crystal	case	theory	remark	result
MoO<sub>2</sub>Cl<sub>2</sub>(ads) → MoO<sub>2</sub>Cl(ads) + Cl(ads) on Mo(321) at a NH precoverage of 12.6 nm⁻²	lateral cell area: 1.11 nm²	rev-vdW-DF2	this method missed its lab check on clean surfaces' barriers; the saddle has no imaginary mode on a rigid slab	apparent activation barrier, referenced to the gas-phase reactant -3.43 eV
reaction Ni(acac)2* → Ni(acac)* + acac* on Ni/Si-terminated NiSi(111) precovered with 2.6 N(CH3)2 per nm²	1.54 nm² cell, acac: acetylacetonate	RPBE//rev-vdW-DF2	the layer rearranges into a higher form than its reference, and a lower one may exist; a lower path may have been missed; any barrier to entering the layer is left out; DFT didn't follow the whole path; the top lies below the separated reactants or products	apparent activation barrier, referenced to the gas-phase reactant 2.07 eV
the reaction Al(CH3)3* → Al(CH3)2* + CH3* on Rh(111) precovered with 1.3 hfac per nm²	1.57 nm² cell, hfac: hexafluoroacetylacetonate	r²SCAN+rVV10//rev-vdW-DF2	the same calculation in rev-vdW-DF2 missed its lab check on clean surfaces' barriers; the slab's lower magnetic state isn't used	apparent activation barrier, referenced to the gas-phase reactant -2.60 eV
dissociation of adsorbed NH<sub>3</sub> into adsorbed NH<sub>2</sub> and H on Ir(211) with 1.6 preadsorbed Cp ligands per nm²	lateral cell area: 1.82 nm²	RPBE//rev-vdW-DF2	any barrier to entering the layer is left out	apparent activation barrier, referenced to the gas-phase reactant 0.37 eV
reaction Ru(cymene)(chd)* → Ru(cymene)* + chd* on Ru(10-15) precovered with 11.8 H per nm²	1.69 nm² cell, chd: 1,3-cyclohexadiene, cymene: p-cymene	RPBE//rev-vdW-DF2	the barrier may be far too high, as the path may not begin at the reactant's lowest pose	apparent activation barrier, referenced to the gas-phase reactant 0.66 eV; change in apparent activation energy relative to the clean surface, both measured from the gas phase 2.48 eV